Computed values

Q: What does GGA-PBEsol give for the band of the antisymmetric C-H stretch of CH3 bonded to N (the lower in wavenumber of 2 such; 7 modes per cell) at the reacting site after the step O-H* + Mo(NMe2)4 → O-Mo(NMe2)3* + HNMe2 on low-cristobalite SiO2(101) (single-silanol coverage: 4.9 nm⁻²) (1.6 nm² cell) (remark: such values missed their lab check in r2SCAN+rVV10; the product may have lower forms)?
A: The intensity-weighted centroid of the harmonic frequencies is 2951 1/cm.